Calculated properties

* H$_{2}$F$_{3}$⁻-induced splitting of the B–O bond in the borosilicate glass model BF$_{2}$-OSi(OH)$_{3}$ under aqueous conditions, 3 further explicit waters, etchant at 1 mol/L, associative path: ωB97M-V/SMD//B3LYP-D4 (remark: this method missed its lab check) free energy of the pre-reaction complex with respect to the isolated reactants at 25 °C 0.5 kJ mol⁻¹, relative free energy ΔG of the adduct IM1 at 25 °C (separated reactants taken as zero) -37.6 kJ mol⁻¹, Gibbs free energy of the second intermediate (adduct) relative to the separated reactants at 25 °C -19.9 kJ mol⁻¹, Gibbs energy of the third transition state relative to the separated reactants (B-F forms and B-O breaks, 25 °C) 23.5 kJ/mol, Gibbs free energy change from the separated reactants to the product complex at 25 °C -79.1 kJ mol⁻¹
* bare bixbyite In2O3(111), Cl atom (in BCl2; bonded to B; one of 2 alike) of reacted BCl3 (split into BCl2 (on O) and Cl (on In)), coverage 0.56 per nm²: r²SCAN ΔSCF on r²SCAN+rVV10 geometries (remark: not checked against measurements; other products may be lower) ΔBE(Cl 2p3/2) vs. Cl bonded to B in BCl$_{3}$(g) -1.92 eV, Cl 2p3/2 CLS in the initial-state approximation, relative to Cl bonded to B in isolated BCl$_{3}$ molecules -0.75 eV, electronic relaxation part of the chlorine 2p3/2 XPS shift, referenced to Cl attached to B in BCl$_{3}$ vapour -1.17 eV
* polar orthorhombic HfO$_{2}$ [Pca2$_{1}$], (F$_\text{O}$–N$_\text{O}$) defect complex, charge +1, spin 1/2, on the O site with 3 Hf at a mean 2.10 Å and the O site with 3 Hf at a mean 2.10 Å, about C1 symmetry, nucleus: O with 3 Hf at 2.03 to 2.15 Å, 2.81 Å from the atom with the most spin: r²SCAN on HSE06 geometries (remark: the electron may be partly the host's own; in a test radical the isotropic part was over 25% off the all-electron value) ¹⁷O isotropic hyperfine coupling constant -10.3 MHz, uniaxial hyperfine constant b of the oxygen-17 nucleus (A∥ = a + 2b) -4.22 MHz
* protonolysis reaction NbCl$_{5}$(g) + CH$_{3}$SH(g) → Nb(CH$_{3}$S)Cl$_{4}$(g) + HCl(g): ωB97M-V//ωB97X-D3(BJ) (remark: this method missed its lab check on transition metals' reaction enthalpies) ΔH of reaction at 298 K 10.7 kJ mol⁻¹, reaction Gibbs free energy (T = 100 °C, p = 1 bar) 16.2 kJ mol⁻¹, reaction Gibbs free energy (T = 200 °C, p = 1 bar) 17.6 kJ mol⁻¹, reaction Gibbs free energy (T = 300 °C, p = 1 bar) 18.9 kJ mol⁻¹, reaction Gibbs free energy (T = 400 °C, p = 1 bar) 20.1 kJ mol⁻¹
* bare RuAl(110), C atom (bonded to H, 2 C and Co; one of 4 alike) of intact adsorbed CoCp2, coverage 1.00 per nm²: r²SCAN ΔSCF on r²SCAN+rVV10 geometries (remark: not checked against measurements; partly dissociated, with a bond stretched by over 18%; may be in another magnetic state; at best metastable, as a reacted form is lower) XPS chemical shift of C 1s vs. C bonded to 4 H in CH$_{4}$(g) (adsorbate-free surface work function added) -2.20 eV, C 1s binding-energy shift excluding final-state relaxation, with the pre-adsorption surface work function added (reference: C bonded to 4 H in gas-phase CH$_{4}$) 2.04 eV, final-state (FS) term of the C 1s CLS (ref. C bound to 4 H in CH$_{4}$ gas, adsorbate-free surface WF added) -4.24 eV
* Y-substituted wurtzite Al$_{0.67}$Sc$_{0.33}$N (16.7% cation-site substitution), (0001) film at -2% biaxial strain, one quasi-random Al24Sc16Y8N48 cell, uniform polarization reversal through the layered hexagonal structure: r²SCAN+rVV10 transition-state cell volume normalised by the number of cation sites 22.51 Å^3, c/a ratio at the transition state 1.400, calculated band gap (at the transition state) 1.38 eV
* α-cristobalite SiO$_{2}$(101) surface with 4.9 single silanol groups/nm², reaction O-AlMe(OiPr)* + N2H4 → O-Al(OiPr)(NHNH2)* + CH4 (co-reactant's ligand exchange; following O-H* + AlMe2(OiPr) → O-AlMe(OiPr)* + CH4; the grafted Al is bonded to one O and one OH of the surface), 1.63 nm² cell: transition-state theory on RPBE//r²SCAN+rVV10 (remark: r2SCAN+rVV10 missed its lab check on barriers) log10 of the reaction rate per free site (s⁻¹) from the gas phase at 1 Torr and 100 °C -11.0, log10 of the reaction rate per free site (s⁻¹) from the gas phase at 1 Torr and 200 °C -8.4, log10 of the reaction rate per free site (s⁻¹) from the gas phase at 1 Torr and 300 °C -6.7, log10 of the reaction rate per free site (s⁻¹) from the gas phase at 1 Torr and 400 °C -5.5, log10 k for the surface reaction of the adsorbed reactant (k in s⁻¹, 100 °C) -4.4, log10 k for the surface reaction of the adsorbed reactant (k in s⁻¹, 200 °C) -0.8
* the aqueous oxidation of the Si-P bond of Si(OH)3-PH2 (a cluster model of phosphorus-doped silicon) by H2O2, 3 further explicit waters, etchant at 1 mol/L, multistep oxidation: ωB97M-V/C-PCM//B3LYP-D4 (remark: this method missed its lab check; in ωB97M-V/SMD it lies below a neighboring minimum, so is no barrier from that side) Gibbs free energy of the first transition state (Si-O bond formation and H transfer) relative to the separated reactants at 25 °C 75.6 kJ mol⁻¹
* Ta$_{4}$N$_{5}$ [I4/m], Bi$_\text{N}$, the lowest of the inequivalent sites: RPBE on r²SCAN geometries (remark: not checked against measurements) E$_{sol}$(Bi) vs. bulk Bi and N$_{2}$ 8.29 eV
* the aqueous reaction CH3C(O)OOH + SiH2F(SiH3) → CH3COOH + SiHF(OH)(SiH3), undissociated molecules at 1 mol/L in pure water, no explicit solvent: r²SCAN-D4/SMD//B3LYP-D4 (remark: checked against only a few measurements) Gibbs free energy of reaction at 25 °C -429.4 kJ mol⁻¹
* surface reaction CH$_{3}$CH(CH)NC(CH$_{3}$)NCH(CH$_{2}$)CH$_{3}$(ads) + O(ads) → CH$_{3}$CH(CH)NC(CH$_{3}$)NCH(CH)CH$_{3}$(ads) + OH(ads) on Co(0001): harmonic transition-state theory on RPBE//rev-vdW-DF2 (remark: the barrier may be far too high, as the path may not begin at the reactant's lowest pose) log10 of the site-normalized forward rate constant in s⁻¹ at unit coverages, 200 °C 1.6, log10 of the site-normalized forward rate constant in s⁻¹ at unit coverages, 300 °C 3.6, log10 of the site-normalized forward rate constant in s⁻¹ at unit coverages, 400 °C 5.1, base-10 logarithm of the per-site reverse rate constant in s⁻¹ at 300 °C and unit coverages 3.7
* low-density amorphous InGaZnO$_{4}$ (5.24 g/cm³), O atom (bonded to 2 In and 1 Ga; to 2 In, 1 Ga and 1 Zn without the defect; 3.30 Å from the defect) at an O vacancy with one H 3.9 Å away (charge -1; as H on metal; the missing O was bonded to 2 In and 1 Ga; the metals nearest to the vacant site are In at 1.6 Å, In at 2.0 Å, In at 2.9 Å, In at 3.5 Å and Ga at 3.5 Å): r2SCAN meta-GGA (remark: such values missed their lab check; a learned potential made the glass; metals trap two of the electrons, and in HSE06 such forms are almost never as stable as charge +1) ¹⁷O quadrupolar coupling constant C_Q 2.82 MHz, η$_{Q}$ 0.85
* amorphous InGaO_x (In/Ga = 2/1), O atom (bonded to 3 In and 1 Ga; 2.48 Å from the defect) at interstitial H (charge +1; as a hydroxyl; nearest metals In at 2.6 Å, In at 2.6 Å, In at 2.8 Å, Ga at 2.8 Å and Ga at 3.0 Å): r2SCAN meta-GGA (remark: such values missed their lab check; a learned potential made the glass) ¹⁷O quadrupolar coupling constant C_Q -2.24 MHz, η$_{Q}$ 0.04
* VC [Fm$\bar{3}$m], O$_\text{i}$, O takes a site of C and pushes that atom out, under 1 bar each of H2O and H2, if no compound forms: RPBE on rescaled r²SCAN geometries (remark: not checked against measurements; run without spin, though r2SCAN would give the crystal moments) log₁₀ solubility of O (O/host atomic ratio) at 100 °C -38.3, log₁₀ solubility of O (O/host atomic ratio) at 400 °C -21.7, log₁₀ solubility of O (O/host atomic ratio) at 800 °C -13.9
* N on O's site near the interface of amorphous Al2O3 on amorphous InGaZnO4, 0.6 Å into the amorphous InGaZnO4 from interface 2, at a site bonded to 1 Al + 1 Ga + 1 In: HSE06 hybrid DFT (remark: one site in one model; includes a wider rearrangement of the stack; not converged with the cell's size; an unsure charge correction; this method missed its lab check) spacing of the (q/q−1) and (q+1/q) charge transition levels, U_eff = ε(q/q−1) − ε(q+1/q), at q = +2 -0.86 eV, spacing of the (q/q−1) and (q+1/q) charge transition levels, U_eff = ε(q/q−1) − ε(q+1/q), at q = +1 1.38 eV
* θ-Al$_{2}$O$_{3}$, (F$_\text{O}$–Hf$_\text{Al}$) defect complex, charge -1, spin 1/2, on the O site with 3 Al at a mean 1.83 Å and the Al site with 6 O at a mean 1.93 Å, about C1 symmetry: r²SCAN on HSE06 geometries integrated spin density summed over all Al sites 0.29 electrons, integrated spin density summed over all F sites 0.05 electrons, integrated spin density summed over all Hf sites 0.43 electrons, integrated spin density summed over all O sites 0.23 electrons
* bare Cu(100) surface, ordered monolayer of the carboxylic acid C13H23F3O2 (R-COOH → RCOO* + ½ H2, R = 12,12,12-trifluorododecyl): rev-vdW-DF2 (remark: this kind of calculation missed its lab check) most stable coverage by energy per molecule (among 3.16, 3.94 and 4.51) 3.94 molecules/nm²
* Ge(111), with one H on each top Ge atom, etch step (*Ge)GeH(OH)2 + HF(g) + H2O(g) → *GeH + GeHF(OH)2(g) + H2O(g) (HF breaking the last Ge-Ge back bond, with H2O as the proton's relay), 1.25 nm² cell: RPBE//r²SCAN+rVV10 (remark: not checked against measurements) total adsorption energy of the two co-adsorbed reactants (negative for exothermic adsorption) -0.62 eV, net energy change from isolated reactants to isolated products -0.37 eV, reaction energy before product desorption (relative to isolated reactants) -0.29 eV, desorption energy E$_{des}$ of both gas-phase products -0.08 eV
* bare Ir(111) surface, ordered monolayer of the phosphonic acid C11H25O3P (R-PO(OH)2 → RPO3H* + ½ H2, R = undecyl), 3.93 molecules per nm², 1 per cell: BEEF-vdW on rev-vdW-DF2 geometries (remark: not checked against measurements; a thicker slab probably binds a little more strongly) ΔE$_{rxn}$ per molecule (vs uncoated surface + gas, negative if favourable) -1.46 eV
* Si, (S$_\text{Si}$–Se$_\text{Si}$) defect complex, net spin 1 μB at charge +1 and 0 μB at charge 0: r²SCAN + one-dimensional multiphonon theory with HSE06 coupling (remark: depends on the cell's size; from an extrapolated curve; other routes probably dominate; such values missed their lab check badly, and real capture can be far faster) direct multiphonon electron capture cross-section at 300 K, charge state +1 3.6e-15 cm²
* reaction Hf(N(CH3)2)3(Cp)* → Hf(N(CH3)2)3* + (Cp)* on Si-terminated HfSi(210) (axes b < c < a): r²SCAN+rVV10//rev-vdW-DF2 (remark: this method puts whole depositions too far uphill) reaction energy relative to isolated adsorbed species, without coadsorbate interactions -1.55 eV
* GaN:Sr,Si (4.17 and 4.17 cat%, respectively), layered hexagonal structure with the layers fixed flat, stress-free, one quasi-random Ga44Sr2Si2N48 cell: r²SCAN+rVV10 (remark: not checked against measurements) unit-cell edge length a 3.333 angstrom, lattice parameter c 4.695 angstrom
* Al$_{2}$Pt [Fm$\bar{3}$m], fluorite-type structure, under a constant hydrostatic pressure of 4 GPa, in tension along [111], other stresses relaxed, stress and strain counted from the hydrostatic state: DFT (PBEsol) true tensile stress at 1% strain 1.30 GPa, true tensile stress at 2.5% strain 3.05 GPa, true tensile stress at 5% strain 5.93 GPa, true tensile stress at 7.5% strain 8.53 GPa, true tensile stress at 10% strain 10.6 GPa, true tensile stress at 12.5% strain 12.1 GPa
* B2H6 adsorbed on fluorinated rutile TiO2(110), with 5.2 terminal F and 5.2 bridging F per nm², coverage 0.87 per nm², intact: HSE06-D3//r²SCAN+rVV10 (remark: not checked against measurements; depends on the slab's thickness; the surface is metastable, as it has a lower form; at best metastable, as a reacted form is lower in r2SCAN+rVV10) adsorption energy (negative if bound) -0.28 eV
* one Cl atom on free-standing graphene with a divacancy whose 4 rim atoms each carry one H, where it lands: r²SCAN+rVV10 ω$_{max}$ of the guest (harmonic, fixed sheet) 270 cm^-1, wavenumber of the guest's 2nd highest vibration in the harmonic approximation (sheet immobilised) 130 cm^-1, 3rd highest harmonic wavenumber of the guest with the sheet frozen 125 cm^-1
* RuSi [Pm$\bar{3}$m], in shear on (112) along [-1-11], other stresses relaxed: RPBE (remark: past the first instability in r2SCAN) τ$_{true}$ at shear strain γ = 17.5% 16.5 GPa, τ$_{true}$ at shear strain γ = 21% 16.6 GPa, τ$_{true}$ at shear strain γ = 24.5% 16.2 GPa
* amorphous Ga-Zn oxide (Ga:Zn = 5:1), H atom (of a hydroxyl; nearest O at 0.974 and 2.01 Å; its O has Ga at 1.92 Å (which has 4 O), Ga at 2.17 Å (5 O)) at interstitial H (charge -1; as a hydroxyl; nearest metals Ga at 2.5 Å, Ga at 2.8 Å, Ga at 2.8 Å, Ga at 2.8 Å and Zn at 3.2 Å): r2SCAN meta-GGA (remark: such values missed their lab check, which had only other elements; a learned potential made the glass; metals trap two of the electrons) nuclear quadrupole coupling constant C_Q of ²H 0.267 MHz, η$_{Q}$ 0.09
* amorphous In-Ga oxide (In:Ga = 1:1), O atom (bonded to 1 In and 2 Ga; 2.65 Å from the defect) at an O vacancy holding one H (charge -1; as H on metal; the missing O was bonded to 3 In and 1 Ga; nearest metals In at 1.6 Å, Ga at 1.7 Å, In at 2.4 Å, In at 2.4 Å and Ga at 3.6 Å): r2SCAN meta-GGA (remark: such values missed their lab check; a learned potential made the glass; metals trap two of the electrons, and in HSE06 such forms are almost never as stable as charge +1) ¹⁷O quadrupolar coupling constant C_Q 5.02 MHz, η$_{Q}$ 0.71
* reaction Co(EtCp)2* → Co(EtCp)* + (EtCp)* on Si-terminated CoSi2(111) precovered with 8.1 H per nm², 1.49 nm² cell: r²SCAN+rVV10//rev-vdW-DF2 (remark: the same calculation in rev-vdW-DF2 missed its lab check on clean surfaces' barriers; the layer has a lower arrangement that the search missed; the saddle is mainly another motion than the bond's breaking) forward activation barrier from the adsorbed reactant 1.30 eV
* SiHI2 adsorbed on Si-terminated tetragonal MoSi2(112) precovered with 4.0 PF3 per nm², 1.24 nm² cell: rev-vdW-DF2 (remark: the layer rearranges into a lower form than its reference; an adsorbed state may be short-lived; the layer has a lower arrangement that the search missed; the search may have missed a lower arrangement of the layer) sum of net atomic Bader charges over the adsorbate -0.18 e, change in surface work function after adsorption 0.39 eV, highest unscaled harmonic adsorbate frequency ω$_{max}$ 2139 cm^-1
* amorphous InGaO_x (In/Ga = 1/2), O atom (bonded to 2 In and 2 Ga at 2.00 to 2.36 Å), defect-free, quenched sample 8: HSE06 on r²SCAN geometries (remark: such values missed their lab check; a learned potential made the glass) ¹⁷O quadrupolar coupling constant C_Q -2.91 MHz
* amorphous Ga-Zn oxide (Ga:Zn = 1:2), O atom (bonded to 1 Ga and 3 Zn; 3.26 Å from the defect) at an O vacancy (charge 0; the missing O was bonded to 4 Zn; nearest metals Zn at 1.5 Å, Zn at 1.6 Å, Zn at 1.9 Å, Zn at 2.2 Å and Zn at 3.1 Å): LAK on r²SCAN geometries (remark: such values missed their lab check; a learned potential made the glass) ¹⁷O quadrupolar coupling constant C_Q 3.12 MHz